Calculated properties

According to ωB97X-D3(BJ), gaseous Si(allyl)F3 (name: (allyl)trifluorosilane) has a shortest distance from the central silicon atom to a ligand carbon atom of 1.842 Å, a longest centre–ligand distance r_max(Si–C) of 3.711 Å, a r(Si-F) (center to ligand) of 1.585 Å, a bond angle ∠(F–Si–F) of 107 degrees, a smallest F-Si-allyl angle of 94 degrees and a largest F-Si-allyl angle of 137 degrees.